| Formula | Symmetry | Case | Theory | Remark | Result |
|---|---|---|---|---|---|
| the gas-phase dissociative ionization e⁻ + AlH2I → AlH2⁺ + I + 2 e⁻ | - | - | PBE0-D3(BJ)//ωB97X-D3(BJ) | not checked against measurements | thermochemical threshold energy at 0 K 10.78 eV |
| c-boron nitride | - | Zn-on-B substitution, ground-state configuration in each charge state | DD-r2SCAN | not checked against measurements | transition level above valence band (+1/0) 0.38 eV; pressure coefficient of the transition level's height above the valence band (+1/0) 0 meV/GPa; pressure coefficient of the transition level's depth below the conduction band (+1/0) 3 meV/GPa |
| Si(100)-(2×1):H with one H per dimer atom | - | reaction TiBr4 → TiBr3* + Br* (opening one of the surface's Si-Si bonds), 1.18 nm² supercell | optB88-vdW//r2SCAN+rVV10 | r2SCAN+rVV10 missed its lab check on barriers | activation barrier (from the adsorbed state) 1.34 eV; transition-state energy (relative to the separated reactants) 0.82 eV |
| TiO2 anatase | - | single-domain C2/m phase at 0 K, (101) thin film with +1% in-plane biaxial strain, axes as in undistorted anatase, strain held fixed | LDA | the same calculation in r2SCAN+rVV10 missed its lab check | mean static permittivity 47.5; static permittivity normal to the film 45.4; static permittivity along a 49.7; static permittivity along b 64.8; static permittivity along c 28.0 |
| neutral B atom interacting with a neutral Co atom in vacuum | - | in the lowest electronic state located | scalar-relativistic r2SCAN | - | highest occupied orbital energy (0.8 Å apart) -4.16 eV; highest occupied orbital energy (0.9 Å apart) -3.93 eV; highest occupied orbital energy (1 Å apart) -3.50 eV; highest occupied orbital energy (1.1 Å apart) -3.29 eV; highest occupied orbital energy (1.2 Å apart) -3.19 eV; highest occupied orbital energy (1.3 Å apart) -4.60 eV |
| gaseous CS2 | - | name: carbon disulfide | B2GP-PLYP-D3(BJ)//ωB97X-D3(BJ) | - | vertical ionization energy 10.15 eV; adiabatic ionization energy 10.12 eV |
| gaseous InMe(tBu)⁻ | - | anion of: (tert-butyl)(methyl)indium | ωB97M-V//ωB97X-D3(BJ) | - | ground-state spin multiplicity 1 |
| amorphous InGaZnO4 | - | O atom (neighbours Ga at 1.87 Å (which has 4 O), Ga at 2.02 Å (5 O), In at 2.27 Å (6 O), In at 2.45 Å (6 O)), defect-free, quenched sample 4, 1 eV broadening, energy scale calibrated to ZnO's measured peak | LAK with a full core hole on r2SCAN geometries | such values missed their lab check; a learned potential made the glass | onset of the O K-edge absorption (where the cross-section reaches 0.25 Mb) 532.31 eV; centroid of the O K-edge absorption (over 528 to 548 eV) 538.57 eV; peak energy of the O K-edge absorption (1st of 2 peaks) 534.7 eV; peak energy of the O K-edge absorption (2nd of 2 peaks) 537.8 eV |
| gas-phase reaction InH3(CO) → InH3 + CO | - | - | a collision-limit estimate on ωB97M(2)//PBE0-D3(BJ) | not checked against measurements; at the collision or kT/h limit | log10 of an upper bound on the high-pressure rate constant in s⁻¹ (300 °C) 13.1 |
| gas-phase reaction W(NtBu)2(OMe)2 → W(NtBu)2(OMe) + OMe | - | - | r2SCAN-D4//PBE0-D3(BJ) | not checked against measurements | bond dissociation enthalpy at 298 K 407.2 kJ/mol |
| 3C-SiC | F-43m, cubic | point defect Ga_C, defect charge -1, concentration 1e20 cm⁻³, carrier-phonon scattering not included | HSE06 (partly with r2SCAN force constants) + T-matrix and Boltzmann transport | the same calculation in r2SCAN missed its lab check on dopants that give free carriers; the defect's scattering is probably a little low; may not be converged in the phonon mesh | reduction of the lattice thermal conductivity at 300 K 61 %; added thermal resistivity at 300 K 2.9 m K/kW |
| gas-phase reaction MoCl5 + HOSiH2OSiH2OH → Mo(OSiH2OSiH2OH)Cl4 + HCl | - | second reactant: a molecular model of a pair of neighbouring silanols; surface modeled: silica | ωB97X-D3(BJ) | - | activation entropy at 298 K and 1 bar (from separated reactants, doublet path) -205.0 J/(mol K); zero-point contribution to the activation enthalpy (from separated reactants, doublet path) -8.8 kJ/mol |